Simulation summary

Within transition-state theory on rev-vdW-DF2//r²SCAN+rVV10, the reaction Fe(CO)5 → Fe(CO)4* + CO (neutral ligand's displacement) on α-cristobalite SiO2(101) with 4.9 single silanols per nm² (1.63 nm² cell) (remark: not checked against measurements) is found to have a base-10 logarithm of the rate constant (s⁻¹) at 300 °C, with the adsorbed state as the initial state of 0.0 and a base-10 logarithm of the rate constant (s⁻¹) at 400 °C, with the adsorbed state as the initial state of 2.0.